crystal & space group & system & theory & remark & result \\
\hline
TaTi2SnSe8 & P3m1 & - & rVV10 & - & elastic modulus C33 43.86 GPa; elastic modulus C44 10.71 GPa; Poisson's ratio ν_H in the Hill approximation 0.262 \\
TaNb3Ru2 & Amm2 & - & PBEsol & - & atomic volume 16.2 Å³/atom \\
TiV3C2Ge2 & P3m1 & - & HSE06 & - & DOS within ~0.4 eV of E_F 0.382 states/eV per atom \\
CsRbAuCl & R3m & (11-20) surface, 14.4 Å film & PBEsol & - & valence band maximum below the vacuum level 4.64 eV \\
Y2Cu2Te & P-6m2 & Cu-site Mn (site 2 of 2), 5.56% Mn & TASK & doubtful & M_tot per cell 10.19 μB \\
V2WSi6 & C222 & (001) surface, 6.4 Å film & HISS & - & calculated band gap 0.00 eV \\
CsZnAs & P-6m2 & (11-20) surface, 4.2 Å film & vdW-DF3-opt1 & - & valence band maximum below the vacuum level 2.93 eV \\
Pt2AuCu9 & P4/mmm & neutral Cu vacancy (site 2 of 4), 48-atom cell, from the pure elements & PBEsol & - & formation energy E_f 1.53 eV \\
Pt3PdCo2Si6 & Pmm2 & - & SOGGA & - & atomic volume 13.0 Å³/atom \\
Hg2Zn2SeTe3 & P3m1 & (11-20) surface, 6.6 Å film & EV93 & - & valence band maximum below the vacuum level 5.07 eV \\
TaVP2O10 & P4mm & - & MACE-MPA-0 (machine-learned potential) & - & atomic volume 12.2 Å³/atom \\
Ba4N2HBr & R-3m & (11-20) surface, 4.0 Å film & HISS & - & calculated band gap 1.84 eV \\